| Compound | Symmetry | System | Functional | Work function [eV] |
|---|---|---|---|---|
| Zr4PtSi4(102) surface | No. 14 | - | r²SCAN | 3.97 |
| TiMoN2(10-10) surface | No. 194 | - | r²SCAN | 3.68 |
| AuAs3 | I-42d | (001) surface | r2SCAN+rVV10 | 4.89 |
| MoNi(103) surface | No. 129 | without spin polarization | r²SCAN | 4.61 |
| Cr2Mn2Ir3Pt(111) surface | No. 115 | - | r²SCAN | 4.49 |
| VRu3Si2(11-20) surface | No. 164 | - | r²SCAN | 4.74 |
| HfNbMn3Ge(21-30) surface | No. 186 | - | r²SCAN | 3.93 |
| NbMoMnB2(101) surface | No. 127 | - | r²SCAN | 4.44 |
| thorium(IV) carbide (ThC) | No. 12 | (110) facet | r²SCAN | 2.28 |
| Pt2Al3Si(210) surface | No. 36 | - | r²SCAN | 4.72 |
| TiMoCo2Ge2 | I-42d | (110) surface, no spin | r2SCAN+rVV10 | 4.46 |
| Cr2CoP3(001) surface | No. 62 | - | r²SCAN | 5.25 |
| Mn6GeSi | P4/mmm | (112) surface | r²SCAN | 4.48 |
| Au3Ga4Al2 | Immm | (010) surface | r²SCAN | 4.69 |
| NbRe2Rh5 | Pmmn | (100) surface | r²SCAN | 5.05 |
| Heusler Pd2TiSn(331) surface | No. 225 | - | GGA-PBEsol | 4.56 |
| Ti3SiO(010) surface | No. 63 | - | r²SCAN | 3.76 |
| Fe2CoNi | Fm-3m | (111) surface | r²SCAN | 4.21 |
| NbV5Au2 | P-4m2 | (210) surface | r²SCAN | 4.16 |
| La3Ni4(010) surface | No. 63 | without spin polarization | r²SCAN | 2.22 |
| Co3NiPt5(191) surface | No. 63 | - | r²SCAN | 5.11 |
| Sn4Ge(114) surface | No. 74 | - | r²SCAN | 4.34 |
| Pb2ReTcO6(010) surface | No. 74 | - | r²SCAN | 4.17 |
| Cr5S8(11-1) surface | No. 12 | - | r²SCAN | 5.65 |